1. Fe segregant at the Σ11 (113)[1-10] STGB in fcc Cu, one solute atom per 0.85 nm²: r2SCAN (remark: this method missed its lab check) segregation energy at the preferred site with respect to the substitutional position in bulk Cu (negative = exothermic) -0.03 eV